formula & symmetry & system & functional & remark & maximum zone-center phonon frequency (no LO-TO splitting) [cm-1] \\
\hline
molybdenum nitride MoN$_2$ & P$\bar{6}$m2, hexagonal & (0001) plane strained biaxially by -2% & GGA-PBEsol & without LO-TO splitting & 1116 \\